Simulation summary

PET-OMAD-S+D3(BJ) (machine-learned potential) predicts that tetragonal InGa2AlAs4 in P-4m2 ([100] axis strained uniaxially by -3.6%) has a lowest zone-center optical phonon frequency (negative if imaginary) of 45.51 cm-1.
HSE06 predicts that a two-dimensional crystal of BiSbI6 (+2% uniaxial strain along the shortest lattice vector) has a conduction band minimum below the vacuum level of 4.0 eV.
PBEsol predicts that orthorhombic CrSiO4 in Cmmm has a magnetic moment of 0.3 μ_B/atom.
MACE-MPA-0 (machine-learned potential) predicts that hexagonal Li6FePb2 in P-62m has an atomic volume of 20 Å3/atom.